Relaxed structures from a DFT study of an N vacancy near the interface of pseudomorphic Al0.5Ga0.5N on GaN(0001)

They can include metastable forms and reference structures, such as a clean host or a free molecule. Learned potentials proposed many of the starting structures, and made any amorphous part.

A periodic cell (Al40Ga120N159, charge -2, net moment 1 μB), relaxed in r2SCAN:
319
Lattice="12.7344 0 0 0 11.0283 0 0 0 25.6158" pbc="T T T"
N 0.003 1.836 0.717
N 3.183 1.833 0.67
N 6.37 1.836 0.717
N 9.55 1.834 0.674
N 1.591 4.59 0.671
N 4.777 4.592 0.718
N 7.958 4.59 0.672
N 11.145 4.593 0.718
N -0.001 7.347 0.672
N 3.186 7.348 0.718
N 6.366 7.346 0.674
N 9.553 7.35 0.721
N 1.594 10.107 0.719
N 4.775 10.105 0.672
N 7.962 10.107 0.722
N 11.142 10.105 0.674
Ga 1.598 0.92 1.343
Ga 4.771 0.913 1.33
Ga 7.965 0.92 1.345
Ga 11.139 0.913 1.333
Ga 0.006 3.676 1.344
Ga 3.179 3.669 1.331
Ga 6.373 3.675 1.343
Ga 9.546 3.67 1.332
Ga 1.587 6.427 1.332
Ga 4.781 6.432 1.345
Ga 7.954 6.426 1.333
Ga 11.149 6.433 1.344
Ga 3.19 9.19 1.342
Ga 6.362 9.184 1.332
Ga 9.557 9.191 1.347
Ga 12.73 9.184 1.333
N 1.594 0.923 3.296
N 4.774 0.92 3.288
N 7.961 0.922 3.298
N 11.141 0.92 3.29
N 0.002 3.679 3.297
N 3.182 3.677 3.289
N 6.369 3.679 3.297
N 9.549 3.677 3.29
N 1.59 6.435 3.29
N 4.777 6.437 3.298
N 7.957 6.434 3.29
N 11.145 6.436 3.297
N 3.186 9.194 3.296
N 6.365 9.192 3.29
N 9.553 9.194 3.3
N 12.732 9.192 3.29
Ga -0.001 1.84 3.931
Ga 3.185 1.841 3.934
Ga 6.366 1.84 3.93
Ga 9.552 1.841 3.936
Ga 1.592 4.598 3.933
Ga 4.775 4.597 3.93
Ga 7.96 4.598 3.934
Ga 11.141 4.597 3.931
Ga 0 7.356 3.934
Ga 3.183 7.356 3.929
Ga 6.369 7.356 3.934
Ga 9.55 7.354 3.932
Ga 1.591 10.112 3.931
Ga 4.776 10.113 3.934
Ga 7.958 10.112 3.933
Ga 11.144 10.113 3.937
N 3.182 1.846 5.888
N 6.365 1.844 5.886
N 9.549 1.845 5.891
N 12.732 1.844 5.887
N 1.589 4.604 5.888
N 4.774 4.603 5.886
N 7.958 4.603 5.889
N 11.14 4.603 5.887
N 3.182 7.363 5.885
N 6.367 7.362 5.889
N 9.549 7.36 5.888
N 12.732 7.363 5.889
N 1.59 10.118 5.888
N 4.774 10.118 5.889
N 7.957 10.117 5.89
N 11.141 10.118 5.892
Ga 1.59 0.928 6.529
Ga 4.774 0.928 6.529
Ga 7.956 0.927 6.531
Ga 11.142 0.928 6.532
Ga 3.182 3.685 6.526
Ga 6.366 3.682 6.526
Ga 9.549 3.684 6.529
Ga 12.731 3.682 6.526
Ga 1.59 6.444 6.523
Ga 4.774 6.444 6.522
Ga 7.958 6.441 6.528
Ga 11.14 6.441 6.527
Ga 0 9.201 6.531
Ga 3.182 9.201 6.531
Ga 6.365 9.2 6.531
Ga 9.549 9.198 6.53
N 1.59 0.934 8.486
N 4.773 0.934 8.483
N 7.955 0.933 8.49
N 11.142 0.933 8.489
N 3.182 3.691 8.479
N 6.368 3.684 8.482
N 9.548 3.687 8.485
N 12.728 3.684 8.482
N 7.957 6.445 8.482
N 11.14 6.445 8.485
N 1.589 6.452 8.475
N 4.774 6.451 8.477
N 0 9.208 8.487
N 3.182 9.209 8.49
N 6.364 9.207 8.487
N 9.549 9.203 8.488
Ga 0 1.849 9.132
Ga 6.36 1.848 9.132
Ga 3.183 1.853 9.122
Ga 9.549 1.85 9.128
Ga 1.585 4.614 9.106
Ga 4.778 4.612 9.11
Ga 7.957 4.607 9.122
Ga 11.138 4.606 9.123
Ga 3.181 7.368 9.118
Ga 6.367 7.368 9.119
Ga 9.547 7.363 9.124
Ga 12.732 7.369 9.118
Ga 1.589 10.128 9.134
Ga 4.774 10.13 9.132
Ga 7.956 10.123 9.128
Ga 11.141 10.124 9.125
N 0.002 1.848 11.095
N 6.352 1.848 11.093
N 3.182 1.868 11.074
N 9.547 1.851 11.084
N 1.574 4.626 11.051
N 4.783 4.621 11.058
N 7.957 4.608 11.076
N 11.133 4.607 11.081
N 3.178 7.373 11.073
N 6.369 7.374 11.071
N 9.543 7.365 11.082
N 12.728 7.377 11.071
N 1.588 10.139 11.096
N 4.773 10.141 11.09
N 7.955 10.126 11.084
N 11.139 10.129 11.08
Ga 7.949 0.936 11.726
Ga 11.14 0.935 11.733
Ga 1.608 0.952 11.745
Ga 3.177 3.721 11.68
Ga 6.361 3.689 11.714
Ga 9.543 3.688 11.725
Ga 12.732 3.693 11.709
Ga 7.951 6.444 11.722
Ga 11.14 6.449 11.71
Ga 1.584 6.457 11.712
Ga 4.775 6.456 11.704
Ga 3.183 9.21 11.716
Ga 6.362 9.209 11.724
Ga 9.548 9.206 11.714
Ga 12.729 9.211 11.724
Ga 4.752 0.949 11.76
N 3.143 3.756 13.609
N 4.697 0.944 13.744
N 11.114 0.918 13.702
N 1.654 0.98 13.722
N 7.974 0.95 13.68
N 0.024 3.707 13.658
N 6.39 3.7 13.662
N 9.513 3.663 13.69
N 7.924 6.419 13.688
N 1.547 6.456 13.67
N 4.808 6.485 13.651
N 11.169 6.462 13.663
N 3.212 9.226 13.661
N 6.337 9.189 13.681
N 9.58 9.219 13.668
N 12.699 9.198 13.686
Ga 6.338 1.846 14.329
Al 9.541 1.843 14.28
Ga 0.015 1.856 14.309
Al 1.571 4.641 14.256
Ga 4.778 4.631 14.272
Al 7.947 4.594 14.273
Ga 11.138 4.602 14.283
Ga 3.181 7.371 14.281
Al 6.366 7.367 14.272
Ga 9.546 7.359 14.283
Al 12.725 7.375 14.27
Ga 1.6 10.127 14.291
Al 4.77 10.119 14.293
Ga 7.954 10.119 14.289
Al 11.139 10.123 14.274
Al 3.17 1.994 14.353
N 1.484 4.662 16.137
N 9.507 1.801 16.174
N 7.913 4.542 16.166
N 4.816 4.636 16.22
N 11.157 4.592 16.241
N 6.352 7.3 16.164
N 12.671 7.344 16.161
N 3.205 7.356 16.237
N 9.574 7.358 16.243
N 4.793 9.953 16.156
N 1.604 10.067 16.237
N 7.995 10.115 16.246
N 11.101 10.093 16.168
N 0.101 1.831 16.262
N 6.309 1.813 16.273
Ga 3.119 3.575 16.578
Ga 4.494 0.78 16.843
Al 1.748 0.851 16.825
Al 7.915 0.91 16.806
Ga 11.156 0.913 16.807
Al 6.329 3.644 16.797
Al 0.018 3.675 16.791
Ga 9.53 3.653 16.806
Al 4.776 6.426 16.795
Ga 7.947 6.395 16.802
Al 11.141 6.421 16.798
Ga 1.567 6.45 16.803
Ga 6.385 9.145 16.814
Al 3.201 9.173 16.801
Al 9.554 9.187 16.804
Ga 12.709 9.179 16.807
N 1.626 0.922 18.719
N 8.001 0.922 18.7
N 3.145 3.61 18.676
N 0.031 3.684 18.689
N 6.401 3.677 18.695
N 4.81 6.437 18.694
N 11.177 6.439 18.695
N 3.226 9.192 18.704
N 9.591 9.196 18.7
N 4.776 0.857 18.844
N 11.114 0.888 18.767
N 9.518 3.642 18.77
N 1.559 6.405 18.767
N 7.931 6.393 18.767
N 6.35 9.141 18.78
N 12.702 9.159 18.773
Ga 0.014 1.831 19.321
Al 3.201 1.812 19.311
Ga 6.376 1.819 19.326
Al 9.548 1.819 19.327
Al 1.606 4.564 19.285
Ga 4.757 4.563 19.282
Al 7.948 4.572 19.327
Ga 11.152 4.584 19.325
Ga 3.192 7.338 19.328
Al 6.365 7.322 19.332
Ga 9.558 7.341 19.328
Al 12.731 7.335 19.331
Ga 1.607 10.094 19.333
Ga 7.968 10.099 19.335
Al 11.142 10.096 19.332
Al 4.787 10.076 19.351
N 3.15 1.808 21.219
N 9.519 1.804 21.223
N 1.563 4.558 21.197
N 7.925 4.561 21.223
N 6.335 7.311 21.227
N 12.699 7.319 21.225
N 4.745 10.059 21.245
N 11.109 10.078 21.226
N 0.033 1.845 21.292
N 6.409 1.847 21.303
N 4.802 4.596 21.269
N 11.176 4.602 21.291
N 3.215 7.354 21.295
N 9.584 7.359 21.295
N 1.627 10.112 21.299
N 7.994 10.114 21.301
Ga 4.771 0.9 21.842
Al 0.011 3.668 21.848
Ga 3.177 3.657 21.847
Ga 1.585 6.407 21.846
Al 4.779 6.414 21.85
Al 1.601 0.912 21.852
Al 7.966 0.911 21.862
Ga 11.138 0.905 21.857
Al 6.368 3.667 21.85
Ga 9.543 3.658 21.855
Ga 7.953 6.412 21.858
Al 11.148 6.423 21.859
Al 3.189 9.174 21.866
Ga 6.364 9.165 21.864
Al 9.558 9.181 21.862
Ga 12.729 9.173 21.858
N 0.04 3.69 23.747
N 4.813 6.443 23.75
N 1.63 0.931 23.751
N 4.743 0.89 23.813
N 7.999 0.931 23.758
N 11.111 0.891 23.819
N 3.15 3.649 23.813
N 9.518 3.647 23.817
N 6.403 3.692 23.75
N 1.558 6.402 23.812
N 7.927 6.404 23.819
N 11.18 6.446 23.754
N 3.219 9.2 23.76
N 6.337 9.159 23.824
N 9.59 9.202 23.757
N 12.701 9.162 23.819
Ga 0.009 1.834 24.38
Al 3.184 1.828 24.385
Ga 6.372 1.833 24.378
Al 9.55 1.829 24.393
Al 1.591 4.585 24.389
Ga 4.78 4.589 24.382
Al 7.956 4.585 24.39
Ga 11.15 4.589 24.381
Al 0 7.342 24.39
Ga 3.189 7.343 24.381
Al 6.365 7.34 24.392
Ga 9.557 7.347 24.386
Ga 1.598 10.105 24.384
Al 4.774 10.1 24.389
Ga 7.967 10.104 24.387
Al 11.142 10.1 24.393

A periodic cell (Al40Ga120N159, charge -1), relaxed in r2SCAN:
319
Lattice="12.7344 0 0 0 11.0283 0 0 0 25.6158" pbc="T T T"
N 3.179 1.841 0.675
N 6.366 1.842 0.723
N 9.545 1.84 0.678
N 12.733 1.842 0.725
N 1.587 4.598 0.678
N 4.774 4.599 0.721
N 7.953 4.597 0.678
N 11.14 4.6 0.727
N 3.182 7.358 0.724
N 6.363 7.355 0.677
N 9.549 7.356 0.725
N 12.728 7.355 0.682
N 1.591 10.114 0.723
N 4.771 10.112 0.677
N 7.957 10.114 0.721
N 11.137 10.112 0.68
Ga 1.595 0.925 1.343
Ga 4.767 0.919 1.331
Ga 7.961 0.925 1.344
Ga 11.134 0.919 1.333
Ga 0.003 3.682 1.345
Ga 3.175 3.676 1.33
Ga 6.368 3.682 1.343
Ga 9.541 3.676 1.333
Ga 1.584 6.434 1.332
Ga 4.778 6.439 1.341
Ga 7.95 6.433 1.331
Ga 11.145 6.439 1.347
Ga 3.186 9.197 1.345
Ga 6.359 9.191 1.331
Ga 9.553 9.197 1.344
Ga 12.727 9.191 1.333
N 1.595 0.92 3.3
N 4.774 0.917 3.292
N 7.962 0.92 3.3
N 11.143 0.918 3.294
N 0.003 3.677 3.301
N 3.182 3.675 3.292
N 6.37 3.677 3.299
N 9.55 3.675 3.294
N 1.591 6.431 3.294
N 4.778 6.434 3.298
N 7.958 6.431 3.292
N 11.146 6.434 3.304
N -0.001 9.189 3.294
N 3.186 9.191 3.301
N 6.366 9.188 3.292
N 9.555 9.191 3.3
Ga 0.001 1.837 3.931
Ga 3.186 1.838 3.933
Ga 6.368 1.837 3.928
Ga 9.554 1.838 3.933
Ga 1.594 4.595 3.935
Ga 4.775 4.594 3.928
Ga 7.961 4.595 3.932
Ga 11.144 4.594 3.932
Ga 0.003 7.352 3.936
Ga 3.184 7.35 3.93
Ga 6.369 7.351 3.931
Ga 9.551 7.351 3.93
Ga 1.592 10.109 3.93
Ga 4.778 10.109 3.932
Ga 7.96 10.107 3.928
Ga 11.146 10.109 3.935
N 0.006 1.835 5.889
N 3.189 1.834 5.888
N 6.373 1.834 5.886
N 9.56 1.834 5.889
N 1.597 4.59 5.891
N 4.779 4.59 5.885
N 7.965 4.591 5.888
N 11.149 4.59 5.89
N 0.007 7.349 5.893
N 3.187 7.346 5.888
N 6.372 7.345 5.887
N 9.556 7.347 5.888
N 1.596 10.106 5.887
N 4.781 10.104 5.888
N 7.966 10.103 5.884
N 11.15 10.106 5.891
Ga 1.598 0.914 6.527
Ga 4.782 0.914 6.524
Ga 7.967 0.913 6.521
Ga 11.152 0.915 6.529
Ga 0.007 3.671 6.532
Ga 3.189 3.672 6.527
Ga 6.371 3.673 6.523
Ga 9.557 3.672 6.526
Ga 1.597 6.427 6.531
Ga 4.779 6.427 6.526
Ga 7.965 6.428 6.525
Ga 11.148 6.429 6.528
Ga 0.008 9.187 6.529
Ga 3.186 9.184 6.524
Ga 6.374 9.183 6.521
Ga 9.558 9.185 6.525
N 1.603 0.912 8.482
N 4.787 0.909 8.476
N 7.974 0.909 8.474
N 11.158 0.913 8.483
N 0.011 3.667 8.491
N 3.192 3.667 8.479
N 6.373 3.673 8.477
N 9.561 3.669 8.479
N 1.6 6.422 8.486
N 4.781 6.421 8.482
N 7.969 6.425 8.479
N 11.152 6.426 8.484
N 0.013 9.184 8.484
N 3.187 9.18 8.479
N 6.38 9.176 8.472
N 9.563 9.182 8.481
Ga 0.016 1.828 9.134
Ga 3.196 1.83 9.12
Ga 6.383 1.832 9.107
Ga 9.565 1.831 9.117
Ga 1.607 4.584 9.133
Ga 4.779 4.583 9.129
Ga 7.968 4.587 9.119
Ga 11.151 4.587 9.125
Ga 0.011 7.346 9.123
Ga 3.191 7.342 9.124
Ga 6.375 7.339 9.118
Ga 9.559 7.343 9.122
Ga 1.602 10.106 9.13
Ga 4.787 10.093 9.105
Ga 7.968 10.099 9.115
Ga 11.155 10.102 9.121
N 4.793 10.079 11.046
N 0.025 1.824 11.092
N 3.209 1.823 11.069
N 6.394 1.832 11.051
N 9.573 1.83 11.067
N 1.614 4.579 11.088
N 4.773 4.574 11.085
N 7.971 4.584 11.069
N 11.152 4.586 11.079
N 0.014 7.348 11.075
N 3.192 7.338 11.076
N 6.376 7.33 11.068
N 9.558 7.34 11.077
N 1.605 10.11 11.088
N 7.97 10.094 11.067
N 11.159 10.101 11.072
Ga 1.629 0.92 11.745
Ga 4.811 0.892 11.678
Ga 7.978 0.907 11.7
Ga 11.159 0.91 11.723
Ga 0.013 3.669 11.719
Ga 6.375 3.665 11.712
Ga 9.558 3.665 11.722
Ga 1.602 6.421 11.726
Ga 4.782 6.414 11.721
Ga 7.966 6.418 11.721
Ga 11.156 6.428 11.714
Ga 0.016 9.186 11.729
Ga 3.198 9.18 11.71
Ga 6.38 9.168 11.711
Ga 9.566 9.181 11.709
Ga 3.195 3.641 11.76
N 4.824 0.844 13.603
N 8.021 0.918 13.644
N 11.132 0.897 13.681
N 1.675 0.95 13.716
N 3.158 3.597 13.738
N 9.524 3.649 13.684
N 0.033 3.691 13.661
N 6.398 3.682 13.657
N 1.566 6.41 13.679
N 4.804 6.423 13.67
N 7.937 6.396 13.681
N 11.184 6.45 13.664
N 6.363 9.132 13.667
N 3.224 9.197 13.655
N 9.6 9.198 13.657
N 12.724 9.18 13.691
Ga 0.018 1.842 14.293
Ga 6.4 1.82 14.27
Al 9.564 1.828 14.268
Al 1.59 4.59 14.294
Ga 4.762 4.561 14.328
Al 7.954 4.578 14.272
Ga 11.146 4.593 14.289
Ga 3.187 7.344 14.29
Al 6.369 7.32 14.274
Ga 9.555 7.344 14.283
Al 0.01 7.358 14.277
Ga 1.619 10.121 14.309
Al 4.806 10.069 14.256
Ga 7.971 10.093 14.275
Al 11.155 10.108 14.271
Al 3.314 1.75 14.357
N 4.791 9.985 16.135
N 6.428 1.845 16.216
N 9.502 1.815 16.159
N 12.695 1.881 16.237
N 7.896 4.56 16.163
N 11.133 4.629 16.244
N 1.449 4.694 16.156
N 6.323 7.277 16.164
N 3.194 7.381 16.243
N 9.565 7.368 16.239
N 12.679 7.395 16.168
N 7.993 10.109 16.231
N 11.101 10.102 16.163
N 4.714 4.544 16.27
N 1.645 10.22 16.261
Ga 4.662 0.914 16.577
Al 7.95 0.909 16.796
Ga 11.108 0.922 16.808
Al 1.605 1.101 16.83
Ga 2.915 3.504 16.841
Al 6.318 3.652 16.796
Ga 9.514 3.667 16.803
Al 12.712 3.709 16.805
Al 4.738 6.389 16.803
Ga 7.939 6.405 16.806
Ga 1.556 6.477 16.817
Al 11.139 6.456 16.802
Ga 6.37 9.141 16.802
Ga 0.003 9.245 16.811
Al 3.201 9.215 16.795
Al 9.555 9.191 16.801
N 4.698 0.92 18.674
N 7.979 0.94 18.693
N 1.607 0.954 18.722
N 0.015 3.717 18.707
N 6.383 3.702 18.694
N 4.797 6.465 18.698
N 11.166 6.468 18.7
N 3.207 9.221 18.692
N 9.579 9.216 18.698
N 11.093 0.912 18.773
N 3.125 3.707 18.842
N 9.501 3.663 18.767
N 1.54 6.445 18.781
N 7.916 6.416 18.77
N 6.331 9.175 18.764
N 12.692 9.194 18.771
Ga 6.33 1.836 19.283
Al 9.525 1.842 19.331
Al 3.168 1.867 19.314
Ga 12.724 1.863 19.338
Ga 4.76 4.611 19.325
Al 7.933 4.591 19.328
Ga 11.13 4.612 19.333
Ga 3.182 7.371 19.331
Al 6.348 7.355 19.328
Ga 9.544 7.363 19.332
Al 12.715 7.372 19.336
Ga 1.594 10.131 19.326
Al 4.758 10.139 19.286
Ga 7.955 10.118 19.327
Al 11.127 10.121 19.335
Al 1.566 4.624 19.353
N 3.141 1.825 21.223
N 9.502 1.826 21.227
N 1.532 4.596 21.248
N 7.911 4.581 21.226
N 6.322 7.34 21.225
N 12.683 7.347 21.232
N 4.732 10.105 21.199
N 11.096 10.099 21.23
N 0.017 1.869 21.304
N 6.382 1.86 21.271
N 4.802 4.626 21.305
N 11.157 4.624 21.301
N 3.207 7.382 21.3
N 9.57 7.379 21.299
N 1.614 10.137 21.298
N 7.982 10.134 21.294
Ga 4.756 0.924 21.849
Ga 3.164 3.683 21.844
Ga 6.344 9.197 21.846
Al 1.589 0.933 21.855
Al 7.945 0.93 21.85
Ga 11.121 0.924 21.861
Al 6.357 3.681 21.851
Ga 9.528 3.679 21.86
Al 12.722 3.691 21.869
Ga 1.572 6.447 21.865
Al 4.771 6.443 21.861
Ga 7.937 6.434 21.857
Al 11.135 6.446 21.865
Al 3.184 9.207 21.851
Al 9.544 9.201 21.862
Ga 12.718 9.199 21.862
N 1.62 0.948 23.757
N 4.734 0.905 23.817
N 7.986 0.947 23.753
N 11.099 0.905 23.825
N 0.025 3.704 23.766
N 3.141 3.663 23.818
N 6.397 3.699 23.755
N 9.508 3.662 23.824
N 1.55 6.425 23.828
N 7.917 6.418 23.822
N 4.804 6.462 23.761
N 11.171 6.461 23.763
N 3.216 9.221 23.754
N 6.324 9.178 23.815
N 9.579 9.217 23.761
N 12.693 9.179 23.826
Al 3.175 1.845 24.387
Ga 6.364 1.846 24.382
Al 9.539 1.842 24.392
Ga 12.732 1.847 24.385
Al 1.583 4.601 24.39
Ga 4.773 4.602 24.377
Al 7.947 4.598 24.392
Ga 11.138 4.605 24.389
Ga 3.183 7.365 24.384
Al 6.357 7.358 24.39
Ga 9.547 7.361 24.386
Al 12.725 7.359 24.397
Ga 1.593 10.12 24.382
Al 4.767 10.115 24.39
Ga 7.955 10.119 24.38
Al 11.133 10.114 24.395

A periodic cell (Al40Ga120N159, net moment 1 μB), relaxed in r2SCAN:
319
Lattice="12.7344 0 0 0 11.0283 0 0 0 25.6158" pbc="T T T"
N 0.002 1.84 0.727
N 3.182 1.838 0.681
N 6.369 1.84 0.727
N 9.55 1.838 0.681
N 1.59 4.595 0.68
N 4.777 4.598 0.727
N 7.958 4.596 0.683
N 11.145 4.597 0.727
N 3.186 7.355 0.727
N 6.366 7.353 0.683
N 9.553 7.354 0.727
N 12.733 7.353 0.68
N 1.594 10.111 0.727
N 4.774 10.11 0.681
N 7.961 10.111 0.728
N 11.142 10.11 0.68
Ga 1.597 0.923 1.349
Ga 4.77 0.917 1.337
Ga 7.964 0.923 1.349
Ga 11.137 0.917 1.337
Ga 0.006 3.68 1.349
Ga 3.179 3.674 1.337
Ga 6.373 3.68 1.35
Ga 9.546 3.674 1.337
Ga 1.587 6.431 1.336
Ga 4.781 6.438 1.35
Ga 7.954 6.431 1.339
Ga 11.148 6.437 1.349
Ga 3.189 9.194 1.35
Ga 6.362 9.188 1.337
Ga 9.556 9.194 1.349
Ga 12.729 9.188 1.337
N 1.591 0.919 3.304
N 4.771 0.918 3.297
N 7.958 0.92 3.304
N 11.138 0.917 3.297
N 0 3.677 3.304
N 3.18 3.674 3.296
N 6.367 3.677 3.304
N 9.546 3.675 3.297
N 1.588 6.431 3.296
N 4.775 6.434 3.304
N 7.955 6.432 3.298
N 11.142 6.434 3.304
N 3.183 9.19 3.304
N 6.363 9.189 3.297
N 9.55 9.191 3.304
N 12.73 9.188 3.296
Ga 3.182 1.838 3.936
Ga 6.364 1.837 3.933
Ga 9.549 1.838 3.936
Ga 12.731 1.837 3.932
Ga 1.591 4.595 3.935
Ga 4.772 4.594 3.933
Ga 7.957 4.595 3.937
Ga 11.139 4.594 3.932
Ga -0.001 7.351 3.935
Ga 3.181 7.35 3.933
Ga 6.365 7.352 3.937
Ga 9.548 7.351 3.933
Ga 1.589 10.108 3.932
Ga 4.774 10.109 3.936
Ga 7.955 10.108 3.933
Ga 11.141 10.108 3.935
N 3.179 1.836 5.893
N 6.362 1.836 5.891
N 9.545 1.836 5.892
N 12.729 1.836 5.89
N 1.588 4.593 5.891
N 4.771 4.593 5.892
N 7.954 4.593 5.894
N 11.137 4.593 5.89
N 3.179 7.348 5.891
N 9.546 7.35 5.891
N 12.731 7.348 5.892
N 6.362 7.35 5.894
N 1.587 10.105 5.891
N 4.771 10.107 5.892
N 7.953 10.107 5.891
N 11.137 10.106 5.891
Ga 1.586 0.916 6.524
Ga 4.771 0.917 6.525
Ga 7.952 0.916 6.526
Ga 11.136 0.916 6.522
Ga 3.179 3.674 6.525
Ga 6.362 3.674 6.528
Ga 9.546 3.674 6.525
Ga 12.729 3.675 6.523
Ga 1.588 6.43 6.527
Ga 4.77 6.43 6.528
Ga 7.954 6.431 6.527
Ga 11.137 6.43 6.525
Ga 3.18 9.186 6.524
Ga 6.362 9.188 6.527
Ga 9.544 9.187 6.525
Ga 12.728 9.186 6.523
N 1.582 0.913 8.483
N 4.768 0.915 8.482
N 7.948 0.915 8.485
N 11.131 0.913 8.477
N 3.177 3.672 8.482
N 6.359 3.672 8.488
N 9.544 3.673 8.482
N 12.728 3.675 8.481
N 1.587 6.427 8.483
N 4.769 6.428 8.488
N 7.951 6.431 8.483
N 11.135 6.429 8.484
N 3.179 9.184 8.482
N 6.358 9.187 8.484
N 9.541 9.186 8.484
N 12.725 9.182 8.478
Ga 3.176 1.834 9.111
Ga 6.356 1.833 9.121
Ga 9.542 1.835 9.114
Ga 12.72 1.836 9.107
Ga 1.588 4.59 9.119
Ga 4.766 4.59 9.123
Ga 7.953 4.593 9.117
Ga 11.135 4.59 9.118
Ga 3.176 7.346 9.121
Ga 9.543 7.348 9.119
Ga 12.729 7.345 9.117
Ga 6.361 7.351 9.119
Ga 1.583 10.097 9.108
Ga 4.768 10.107 9.118
Ga 7.949 10.105 9.12
Ga 11.135 10.104 9.112
N 3.17 1.83 11.068
N 6.349 1.832 11.082
N 9.539 1.835 11.069
N 12.71 1.836 11.062
N 1.592 4.585 11.078
N 4.762 4.586 11.085
N 7.954 4.595 11.072
N 11.134 4.588 11.077
N 3.173 7.344 11.081
N 9.541 7.346 11.078
N 12.732 7.34 11.073
N 6.36 7.353 11.076
N 1.578 10.088 11.063
N 4.766 10.112 11.077
N 7.945 10.103 11.079
N 11.135 10.102 11.068
Ga 1.566 0.903 11.664
Ga 4.755 0.919 11.722
Ga 7.948 0.916 11.705
Ga 11.126 0.911 11.709
Ga 3.175 3.658 11.725
Ga 6.363 3.675 11.707
Ga 9.541 3.671 11.715
Ga 12.73 3.671 11.705
Ga 1.586 6.42 11.723
Ga 4.769 6.429 11.708
Ga 7.948 6.431 11.718
Ga 11.136 6.427 11.706
Ga 3.176 9.185 11.706
Ga 6.352 9.19 11.723
Ga 9.541 9.186 11.704
Ga 12.721 9.176 11.71
N 1.569 0.903 13.605
N 4.714 0.916 13.704
N 7.976 0.937 13.655
N 11.091 0.89 13.675
N 3.154 3.621 13.709
N 0.033 3.687 13.661
N 6.4 3.698 13.657
N 9.517 3.656 13.682
N 1.564 6.393 13.694
N 4.803 6.449 13.659
N 7.92 6.421 13.685
N 11.168 6.442 13.659
N 12.688 9.149 13.677
N 3.209 9.207 13.661
N 6.316 9.185 13.693
N 9.569 9.204 13.657
Al 3.105 1.787 14.258
Ga 6.361 1.847 14.28
Al 9.539 1.835 14.262
Ga 12.712 1.829 14.26
Al 1.603 4.568 14.286
Ga 4.782 4.594 14.283
Al 7.96 4.6 14.265
Ga 11.144 4.588 14.277
Al -0.001 7.331 14.265
Ga 3.184 7.349 14.281
Al 6.359 7.362 14.269
Ga 9.549 7.35 14.277
Ga 1.574 10.089 14.262
Al 4.755 10.129 14.286
Ga 7.95 10.113 14.278
Al 11.132 10.098 14.259
N 0 1.847 16.219
N 9.519 1.821 16.157
N 6.437 1.883 16.228
N 1.628 4.51 16.181
N 7.948 4.596 16.16
N 11.194 4.604 16.235
N 4.854 4.658 16.23
N 12.716 7.298 16.16
N 3.222 7.383 16.238
N 6.335 7.375 16.164
N 9.589 7.37 16.235
N 1.595 10.088 16.221
N 7.989 10.136 16.236
N 11.106 10.078 16.156
N 4.712 10.182 16.181
Al 1.544 0.88 16.727
Al 7.97 0.928 16.803
Ga 11.119 0.903 16.804
Ga 4.728 1.087 16.825
Ga 3.313 3.574 16.833
Al 0.03 3.666 16.8
Al 6.398 3.7 16.801
Ga 9.556 3.674 16.804
Ga 1.615 6.397 16.807
Ga 7.951 6.448 16.805
Al 11.153 6.424 16.801
Al 4.792 6.461 16.805
Al 3.186 9.213 16.801
Ga 6.342 9.236 16.809
Al 9.55 9.191 16.8
Ga 12.712 9.152 16.804
N 1.652 0.952 18.632
N 8.003 0.946 18.697
N 0.045 3.698 18.692
N 6.415 3.707 18.697
N 4.819 6.466 18.699
N 11.183 6.454 18.695
N 3.223 9.217 18.693
N 9.588 9.214 18.694
N 4.757 0.911 18.791
N 11.119 0.9 18.762
N 3.167 3.673 18.798
N 9.528 3.661 18.764
N 1.568 6.417 18.764
N 7.932 6.424 18.765
N 6.338 9.184 18.766
N 12.705 9.173 18.762
Ga 0.021 1.844 19.318
Al 3.192 1.847 19.333
Al 9.555 1.84 19.335
Ga 6.388 1.855 19.342
Al 1.597 4.598 19.333
Ga 4.8 4.614 19.345
Al 7.965 4.601 19.335
Ga 11.159 4.6 19.334
Al 0.003 7.35 19.332
Ga 3.197 7.363 19.335
Al 6.37 7.362 19.334
Ga 9.565 7.36 19.335
Ga 1.606 10.122 19.318
Al 4.775 10.116 19.331
Ga 7.971 10.121 19.337
Al 11.141 10.107 19.333
N 3.147 1.819 21.226
N 9.522 1.821 21.226
N 1.559 4.58 21.227
N 7.931 4.58 21.227
N 6.337 7.338 21.227
N 12.704 7.335 21.224
N 4.743 10.092 21.226
N 11.111 10.091 21.224
N 0.041 1.856 21.282
N 6.406 1.863 21.302
N 4.816 4.62 21.304
N 11.18 4.615 21.295
N 3.219 7.376 21.296
N 9.588 7.374 21.296
N 1.626 10.136 21.282
N 7.995 10.132 21.298
Al 1.6 0.925 21.867
Ga 4.77 0.918 21.862
Al 7.969 0.926 21.869
Ga 11.141 0.917 21.86
Al 0.011 3.68 21.862
Ga 3.179 3.675 21.861
Al 6.379 3.685 21.871
Ga 9.548 3.675 21.866
Ga 1.587 6.431 21.865
Al 4.785 6.443 21.869
Ga 7.955 6.433 21.866
Al 11.152 6.439 21.865
Al 3.191 9.199 21.862
Ga 6.362 9.191 21.866
Al 9.559 9.196 21.867
Ga 12.73 9.189 21.86
N 1.629 0.942 23.76
N 4.744 0.903 23.822
N 7.999 0.943 23.762
N 11.112 0.902 23.82
N 0.039 3.697 23.758
N 3.152 3.659 23.822
N 6.407 3.701 23.764
N 9.52 3.659 23.824
N 1.56 6.416 23.824
N 7.928 6.417 23.825
N 4.814 6.459 23.763
N 11.182 6.456 23.76
N 3.22 9.215 23.758
N 6.335 9.174 23.825
N 9.59 9.214 23.761
N 12.704 9.173 23.82
Ga 0.007 1.843 24.392
Al 3.183 1.839 24.398
Ga 6.375 1.844 24.391
Al 9.552 1.839 24.399
Al 1.592 4.595 24.397
Ga 4.783 4.601 24.39
Al 7.96 4.597 24.401
Ga 11.151 4.6 24.39
Al 0 7.353 24.398
Ga 3.19 7.359 24.39
Al 6.367 7.354 24.4
Ga 9.559 7.357 24.391
Ga 1.599 10.114 24.392
Al 4.774 10.111 24.398
Ga 7.967 10.115 24.392
Al 11.143 10.11 24.397
